First-principles data

an unsupported (101) nanosheet comprising 8 cationic layers of orthorhombic Pca21-Hf0.5Zr0.5O2 (polar axis along c, alternating Hf and Zr planes, 1 H2O adsorbed per 37 Å² surface cell on each side) was studied in one-shot HSE06 on r2SCAN+rVV10 orbitals and geometries (remark: not checked against measurements), where its relative energy of the parent bulk polymorph, referenced to bulk monoclinic P21/c equals 66.1 meV per cation.
Within HSE06 hybrid DFT, O-vacancy defect in a-In-Ga-Zn-O of metal composition In:Ga:Zn = 5:1:6 (atomic) (162-atom cell, configuration 2, Fermi energy at the conduction band edge, ½O2 reference) (remark: a learned potential made the glass; not checked against measurements; corrected for the glass's own relaxation) is found to have a site-minimum formation energy, charge +2 of 1.45 eV.
Within rev-vdW-DF2, the Cu(111) surface reaction cyclo[CH2CH2CH2CHCH2CH2CHCH]* → 1,5-cyclooctadiene* + H* (cod: 1,5-cyclooctadiene) is found to have a r(C···H) of the scissile bond in the transition structure of 1.58 angstrom, a magnitude of the TS imaginary frequency with the slab atoms held fixed of 887 cm^-1, a net charge on the adsorbate at the saddle point (Bader partitioning) of -0.21 e and a ZPE difference between transition state and initial state of -0.12 eV.
O interstitial in low-density amorphous InGaZnO4 (4.75 g/cm³) (charge 0, as a peroxide ion, with O bonded to Ga at 1.90 Å, Ga at 1.95 Å, and O bonded to Zn at 2.07 Å, In at 2.33 Å) was studied in r2SCAN meta-GGA (remark: a learned potential made the glass), where its distance between the two bonded oxygen atoms equals 1.503 angstrom, its largest harmonic vibrational wavenumber with only the defect atoms free to move equals 845 cm^-1 and its average net Bader charge on that O equals -0.72 e.
ZrO2 in the antipolar Pbca structure with a cation-site Ti doping level of 6.25% (coherent with the (111) plane of the polar phase at +3% biaxial strain, in its own most stable orientation, one SQS supercell (Zr30Ti2O64)) was studied in DFT-LDA (remark: not checked against measurements; the polar phase is strongly distorted), where its energy relative to the polar orthorhombic Pca2_1 film equals 16.7 meV per formula unit.
The reaction Si3H8(g) → SiH(SiH3)2* + H* (dissociative adsorption) at the two atoms of the upper terrace's last dimer (bare Si and bare Si) on clean stepped Si(001)-2×1 with rebonded SB steps (4.73 nm² simulation cell) was studied in transition-state theory on HSE06-D3(BJ)//r2SCAN+rVV10 (remark: r2SCAN+rVV10 missed its lab check on barriers; the steps were kept buckled, though a level form with spins is lower in some methods), where its log10 of the rate constant in s⁻¹ from the adsorbed state at 800 °C equals 10.0 and its log10 of the rate constant in s⁻¹ from the adsorbed state at 1000 °C equals 10.4.
Within ωB97X-D3(BJ), gaseous Sn(allyl)Cl3⁻ (doublet, in loosely held pieces, anion of: (allyl)trichlorotin) is found to have a zero-point energy of 1.907 eV.
Within ωB97M-V/SMD//B3LYP-D4 with no outer waters, the aqueous conversion of [BiCl2(OH)(H2O)2] (distorted square pyramidal, singlet) to [BiCl2(OH)(H2O)] (seesaw, singlet) (atom balance closed with H2O(liq)) (remark: not checked against measurements) is found to have a standard ΔG at 25 °C of -5.5 kJ/mol.
Within transition-state theory on rev-vdW-DF2//r2SCAN+rVV10, the ligand transfer F* + CCl4 → Cl* + CFCl3, which hands Cl to a top Al atom (originally bonded to 3 O and 3 F) on fluorinated α-Al2O3(0001), with 15.3 F per nm² (1.37 nm² cell) (remark: r2SCAN+rVV10 missed its lab check on barriers; a lower path may exist; a surface atom is also pulled from its site; the products lie above the transition state) is found to have a base-10 logarithm of the forward rate per unoccupied site in s⁻¹, from the gas at 1 Torr, 150 °C of -24.8, a base-10 logarithm of the forward rate per unoccupied site in s⁻¹, from the gas at 1 Torr, 250 °C of -19.4, a base-10 logarithm of the forward rate per unoccupied site in s⁻¹, from the gas at 1 Torr, 350 °C of -15.7, a log10 of the rate constant (s⁻¹) from the adsorbed state at 150 °C of -16.5, a log10 of the rate constant (s⁻¹) from the adsorbed state at 250 °C of -10.7 and a log10 of the rate constant (s⁻¹) from the adsorbed state at 350 °C of -6.8.
Within r2SCAN+rVV10, Mn adatom on free-standing 1H-WSe2 monolayer with a WSe_3 vacancy cut from the upper face, one W removed with three of its Se neighbours (remark: this method missed its lab check) is found to have an adsorption energy at the most stable site, relative to the isolated atom (positive = bound) of 4.19 eV, an E_TS (through-sheet penetration, free atom = 0) of -4.12 eV, an energy at the most stable site relative to bulk Mn of -0.74 eV, an energy relative to bulk Mn at the transition state for passing through of -0.67 eV, an energy change from an adatom on the pristine sheet to the most stable site of -3.68 eV and an energy difference between the penetration transition state and an adatom on the pristine sheet, positive if the transition state is higher of -3.61 eV.
Within HSE06 hybrid DFT, As-site B in CuAu-ordered GaAlAs2 (atomically ordered alloy) is found to have a B–Al nearest-neighbour bond length for charge 0 of 2.09 angstrom, a distance of the B atom from the lattice site, charge 0 of 0.06 angstrom, a B–Al nearest-neighbour bond length for charge -1 of 2.10 angstrom, a distance of the B atom from the lattice site, charge -1 of 0.05 angstrom, a B–Ga nearest-neighbour bond length for charge -2 of 2.08 angstrom and a distance of the B atom from the lattice site, charge -2 of 0.02 angstrom.
Within r2SCAN+rVV10, Si(OEt)4 adsorbed on fluorinated monoclinic HfO2(-111), with 18.3 F per nm² (adsorbed without dissociation, 0.76/nm²) (remark: the surface is metastable, as it has a lower form; a bond of the surface opens) is found to have a shortest bond from adsorbate O to surface Hf of 2.26 angstrom, a largest adsorption-induced change in C-O bond length of 0.047 angstrom, a largest adsorption-induced change in Si-O bond length of 0.041 angstrom and a largest change in d(C–C) from the free to the adsorbed molecule of -0.010 angstrom.
The N primary knock-on atom (PKA) in Si3N4 (β-Si3N4 structure, single trajectory of a PKA given 17.2 eV, initially on a threefold axis and coordinated by 3 Si, 182-atom supercell, T = 0 K, recoil direction [0.03 -0.27 0.24 1], 41° from the direction to a bonded neighbor, impact parameter 0.9 Å with the N atom 2.7 Å ahead) was studied in r2SCAN molecular dynamics, where its recoil atom kinetic energy after 27.54 fs equals 1.79 eV, its recoil atom kinetic energy after 38.78 fs equals 0.35 eV, its recoil atom kinetic energy after 59.83 fs equals 0.78 eV, its recoil atom kinetic energy after 87.72 fs equals 0.09 eV, its recoil atom kinetic energy after 129.83 fs equals 0.03 eV and its recoil atom kinetic energy after 195.26 fs equals 0.13 eV.
the gas-phase reaction InH2(NHtBu) → InH2(NH2) + Me2C=CH2 was studied in ωB97M-V//PBE0-D3(BJ) (remark: not checked against measurements), where its 298 K reaction enthalpy equals 60.4 kJ/mol, its Gibbs free energy of reaction at 298 K and 1 bar equals 7 kJ/mol, its Gibbs free energy of reaction at 500 K and 1 bar equals -30 kJ/mol and its Gibbs free energy of reaction at 700 K and 1 bar equals -66 kJ/mol.
the nucleophilic cleavage by F⁻ of the Si–N bond in the Si(NH2)F2-NH2 cluster model of Si3N4 in aqueous media (3 additional explicit water molecules, 1 M etchant, associative mechanism) was studied in DLPNO-CCSD(T)/CBS//B3LYP-D4 plus ωB97M-V/SMD solvation (remark: this method missed its lab check; in ωB97M-V/SMD it lies below a neighboring minimum, so is no barrier from that side), where its ΔG(TS3, 2 H transfers) vs. separated reactants at 25 °C equals 32.7 kJ/mol.
Pca2₁ Hf0.5Zr0.5O2 with 12.5% Te on the cation sites (σ = 0, single SQS configuration, Hf14Zr14Te4O64) was studied in r2SCAN meta-GGA (remark: not checked against measurements), where its theoretical energy gap (counting any defect levels) equals 3.4 eV.
Within DFT-LDA, tetragonal (P42/nmc) Hf0.5Zr0.5O2 with Ba on 6.25% of the cation sites and compensating vacancies on 3.12% of the O sites (stress-free, one quasi-random Hf15Zr15Ba2O62 cell) (remark: the same calculation in r2SCAN+rVV10 missed its lab check; the tetragonal cell is distorted, and is tetragonal only on average; linear only in small fields) is found to have an average clamped static dielectric constant of 30.7, a lowest eigenvalue of the clamped static dielectric tensor of 26.8, an intermediate principal low-frequency dielectric constant at constant strain, ionic plus electronic of 29.6 and a largest principal static dielectric constant at fixed strain of 35.8.
the reaction RuCl2(CO)3* → RuCl(CO)3* + Cl* on Al-terminated RuAl(100) was studied in RPBE//rev-vdW-DF2 (remark: this method puts whole depositions too far uphill), where its ΔE_rxn (species adsorbed separately) equals -0.54 eV.
the gas-phase reaction NHF2 → NF2 + H was studied in ωB97M-V//PBE0-D3(BJ) (remark: not checked against measurements), where its DH_298 (bond dissociation enthalpy) equals 308.0 kJ/mol, its Gibbs free energy of reaction at 298 K and 1 bar equals 275 kJ/mol, its Gibbs free energy of reaction at 500 K and 1 bar equals 251 kJ/mol and its Gibbs free energy of reaction at 700 K and 1 bar equals 227 kJ/mol.
the Hf vacancy on Hf/Si-terminated FeB-type HfSi(001) (ideal cut, lowest-energy termination) was studied in r2SCAN + transition-state theory with r2SCAN vibrations (remark: this method missed its lab check on pure metals' adatoms; a lower path may exist; uses lower magnetic states in which it wasn't relaxed; this ideal face wouldn't be stable in equilibrium), where its log10 of the defect diffusion coefficient in cm²/s at 300 °C perpendicular to [010] equals -32.8, its log10(δD_s / cm³ s⁻¹) at 100 °C across [010], stoichiometric crystal equals -67.1, its log10(δD_s / cm³ s⁻¹) at 300 °C across [010], stoichiometric crystal equals -46.6 and its log10(δD_s / cm³ s⁻¹) at 400 °C across [010], stoichiometric crystal equals -41.0.
Within harmonic transition-state theory on RPBE//rev-vdW-DF2, the elementary step CH3C* → CH2C* + H* at the Al/Ir-terminated (110) surface of IrAl is found to have a decadic logarithm of the forward rate coefficient in s⁻¹ at 200 °C of 1.3, a decadic logarithm of the forward rate coefficient in s⁻¹ at 300 °C of 3.1, a decadic logarithm of the forward rate coefficient in s⁻¹ at 400 °C of 4.4 and a log10 of the reverse reaction rate per site in s⁻¹ at unit coverages and 300 °C of 4.2.
Within r2SCAN+rVV10, the reaction O-H* + Ru(EtCp)2 → O-Ru(EtCp)* + EtCpH (Ru(EtCp)2 = bis(ethylcyclopentadienyl)ruthenium) at a full inhibitor layer of butanoic acid (bound by nPrCOOH + OH* → C4H7O2* + H2O; 3.4 per nm²) on amorphous SiO2 with 4.1×10¹⁴ OH/cm² (1.45 nm² periodic slab model) (remark: one patch of a glass that a learned potential made; the slab has a lower form) is found to have a QTAIM charge of the reacting O atom at the transition state of -1.45 e, a QTAIM charge of the reacting H atom at the transition state of 0.41 e, a QTAIM charge of the reacting Ru atom at the transition state of 0.78 e and a QTAIM charge of the reacting C atom at the transition state of -0.20 e.
Within ωB97M-V//ωB97X-D3(BJ), the gas-phase dissociation Ni(OH)2⁺ → Ni(OH)⁺ + OH (remark: not checked against measurements) is found to have a dissociation energy D_0 of 2.13 eV.
Within HISS, nitrogen vacancy near the SiO2/GaN(1-100) interface (0.6 Å into GaN from interface 2, local environment 3 Ga + 1 Si) (remark: one site in one model; the defect moves or rebonds away from this site; includes a wider rearrangement of the stack; not converged with the cell's size; the same calculation in HSE06 missed its lab check) is found to have a defect transition level (+3/+1) above E_V of GaN of 1.68 eV.